We ran r²SCAN on VCoGe (Pnma) (-1% biaxial strain in the (100) plane) and found that its DOS near EF (about ±0.4 eV) is 0.729 states/eV per atom, its strain energy per atom is 2.922 meV/atom and its mean biaxial stress (tension positive) is -3.706 GPa.